{"formula": "tetragonal Al₂AuZr₂", "sg": "P4/mbm", "xc": "r2SCAN+SOC", "near-Fermi-level density of states (DOS, window half-width ≈ 0.4 eV) [states/eV per atom]": 0.382}
{"formula": "BaGe3", "sg": "I4/mmm", "case": "La substituting for Ba (12-fold site), 1 in 8", "xc": "GGA-PBEsol", "near-Fermi-level density of states (DOS, window half-width ≈ 0.4 eV) [states/eV per atom]": 0.386}
{"formula": "tetragonal RhCa₂N₂", "sg": "I4/mmm", "xc": "HSE", "near-Fermi-level density of states (DOS, window half-width ≈ 0.4 eV) [states/eV per atom]": 0.474}
{"formula": "AlB2-type yttrium diboride", "case": "substitutional Ag impurity at the Y site, 1 in every 8 substituted", "xc": "r²SCAN", "near-Fermi-level density of states (DOS, window half-width ≈ 0.4 eV) [states/eV per atom]": 0.233}
{"formula": "Ti2Ni5Pd", "sg": "I4/mmm", "xc": "r²SCAN", "remark": "doubtful: the average over energy may be far from the value at the Fermi level itself, and can even change the other way", "near-Fermi-level density of states (DOS, window half-width ≈ 0.4 eV) [states/eV per atom]": 0.738}
{"formula": "rhombohedral Sc₄C₂Bi", "sg": "R3̄m", "xc": "N12", "near-Fermi-level density of states (DOS, window half-width ≈ 0.4 eV) [states/eV per atom]": 0.611}
{"formula": "trigonal Pd₂Ge", "sg": "P31m", "case": "substitutional Pb impurity at the Ge site (site 1 of 2), 1 in every 9 substituted", "xc": "r2SCAN+rVV10", "near-Fermi-level density of states (DOS, window half-width ≈ 0.4 eV) [states/eV per atom]": 0.228}
{"formula": "cubic W₃Ti", "sg": "Fm3̄m", "xc": "r2SCAN+SOC", "near-Fermi-level density of states (DOS, window half-width ≈ 0.4 eV) [states/eV per atom]": 0.807}
{"formula": "tetragonal InAuHf", "sg": "I4/mmm", "case": "neutral In vacancy, 30-atom host supercell", "xc": "GGA-PBEsol", "near-Fermi-level density of states (DOS, window half-width ≈ 0.4 eV) [states/eV per atom]": 0.441}
{"formula": "orthorhombic GaZn₂SrGe", "sg": "Fmm2", "xc": "DFT-LDA", "near-Fermi-level density of states (DOS, window half-width ≈ 0.4 eV) [states/eV per atom]": 0.240}
{"formula": "Zr4SnSe5Te5", "sg": "P3m1", "case": "As substituting for Te (site 5 of 5), 1 in 15", "xc": "rVV10", "near-Fermi-level density of states (DOS, window half-width ≈ 0.4 eV) [states/eV per atom]": 0.351}
{"formula": "Sr2Pd2Ag", "sg": "P4/mbm", "xc": "MS-PBEl", "near-Fermi-level density of states (DOS, window half-width ≈ 0.4 eV) [states/eV per atom]": 0.434}